crystal, symmetry, case, theory, remark, theoretical band gap [eV], experimental value
SiGe, R3m, -, HSE06@PBE, -, 0.97, "Si0.5Ge0.5 (alloy, amorphous): optical gap 1.45 eV (film, hydrogenated a-Si,Ge:H, about 50 at.% Ge, glow discharge, Tauc plot)"
GaAl3PSb2As, Pm, -, PBE, -, 0.28, -
AlSb, F-43m, "(110) surface, 15.4 Å film", PBE, -, 0.59, "bulk AlSb (zincblende, F-43m): band gap 1.62 eV"
PtPdSe4, P21/c, "(010) surface, 11.6 Å film", HSE03, "doubtful: the step to a band edge, which was taken from another method's bands, may not hold here", 0.00, -
Hf2SiGeO8, Immm, -, HSE06@PBE, -, 3.48, -
Ta2NbC3, P-3m1, -, PBEsol, -, 0.00, -
pyrochlore La2Hf2O7, -, -, r2SCAN, -, 4.76, "La2Hf2O7 (Fd-3m): band gap 5.6 eV (film, photoconductivity)"
InGa3PAs3, Pm, -, HSE06@PBE, -, 1.13, -